DFT results

Calculations on Fr₂EuAgBr₆ (Fm3̄m, No. 225) with r2SCAN+rVV10 yield a reflectance (λ = 450 nm) of 9 %, a reflectance (λ = 550 nm) of 8 %, a reflectance (λ = 633 nm) of 8 % and a reflectance (λ = 650 nm) of 7 %. Calculations on Ta₂Pd₉Sn (P4/mmm, No. 123) with r2SCAN meta-GGA yield a reflectance (λ = 450 nm) of 59 %, a reflectance (λ = 550 nm) of 62 %, a reflectance (λ = 633 nm) of 61 % and a reflectance (λ = 650 nm) of 61 %. With r2SCAN meta-GGA, we obtain for HfTiMnFe (P4mm, No. 99) a reflectance (λ = 450 nm) of 46 %, a reflectance (λ = 550 nm) of 45 %, a reflectance (λ = 633 nm) of 45 % and a reflectance (λ = 650 nm) of 46 %. With r2SCAN meta-GGA, we obtain for LaSc₂Ga₃ (P4/mmm, No. 123) a reflectance (λ = 450 nm) of 56 %, a reflectance (λ = 550 nm) of 57 %, a reflectance (λ = 633 nm) of 61 % and a reflectance (λ = 650 nm) of 61 %. With r2SCAN meta-GGA, we obtain for NiRuZnGe (F4̄3m, No. 216) a reflectance (λ = 450 nm) of 46 %, a reflectance (λ = 550 nm) of 50 %, a reflectance (λ = 633 nm) of 56 % and a reflectance (λ = 650 nm) of 55 %. Calculations on La₃MgCu₂ (P4/mmm, No. 123) with r2SCAN meta-GGA yield a reflectance (λ = 450 nm) of 57 %, a reflectance (λ = 550 nm) of 54 %, a reflectance (λ = 633 nm) of 59 % and a reflectance (λ = 650 nm) of 60 %. Calculations on TiNi₄Rh (F4̄3m, No. 216) with r2SCAN meta-GGA yield a reflectance (λ = 450 nm) of 64 %, a reflectance (λ = 550 nm) of 64 %, a reflectance (λ = 633 nm) of 63 % and a reflectance (λ = 650 nm) of 64 %. With r2SCAN meta-GGA, we obtain for SrLaNi₂Sb₂ (P3̄m1, No. 164) a reflectance (λ = 450 nm) of 31 %, a reflectance (λ = 550 nm) of 31 %, a reflectance (λ = 633 nm) of 48 % and a reflectance (λ = 650 nm) of 48 %. With r2SCAN meta-GGA, we obtain for Sc₆GeS₄ (Cmcm, No. 63) a reflectance (λ = 450 nm) of 38 %, a reflectance (λ = 550 nm) of 36 %, a reflectance (λ = 633 nm) of 54 % and a reflectance (λ = 650 nm) of 56 %. With r2SCAN meta-GGA, we obtain for Ag₂Sn₃Se₆ (C2/m, No. 12) a reflectance (λ = 450 nm) of 34 %, a reflectance (λ = 550 nm) of 39 %, a reflectance (λ = 633 nm) of 39 % and a reflectance (λ = 650 nm) of 39 %. With r2SCAN meta-GGA, we obtain for HfNbMo (Imma, No. 74) a reflectance (λ = 450 nm) of 63 %, a reflectance (λ = 550 nm) of 65 %, a reflectance (λ = 633 nm) of 62 % and a reflectance (λ = 650 nm) of 62 %. Calculations on La₂Rh₅B₄ (Fmmm, No. 69) with r2SCAN meta-GGA yield a reflectance (λ = 450 nm) of 44 %, a reflectance (λ = 550 nm) of 51 %, a reflectance (λ = 633 nm) of 52 % and a reflectance (λ = 650 nm) of 52 %. With r2SCAN meta-GGA, we obtain for Mg₄RhAu₃ (P4/mmm, No. 123) a reflectance (λ = 450 nm) of 75 %, a reflectance (λ = 550 nm) of 76 %, a reflectance (λ = 633 nm) of 79 % and a reflectance (λ = 650 nm) of 81 %. With r2SCAN meta-GGA, we obtain for Zr₂RhCu (Amm2, No. 38) a reflectance (λ = 450 nm) of 49 %, a reflectance (λ = 550 nm) of 51 %, a reflectance (λ = 633 nm) of 53 % and a reflectance (λ = 650 nm) of 54 %. Calculations on La3Ir4Ge4 (Immm) with r2SCAN meta-GGA yield a reflectance (λ = 450 nm) of 45 %, a reflectance (λ = 550 nm) of 45 %, a reflectance (λ = 633 nm) of 48 % and a reflectance (λ = 650 nm) of 48 %. Calculations on SrRu₄B₄ (P4₂/n, No. 86) with r2SCAN meta-GGA yield a reflectance (λ = 450 nm) of 48 %, a reflectance (λ = 550 nm) of 49 %, a reflectance (λ = 633 nm) of 48 % and a reflectance (λ = 650 nm) of 48 %.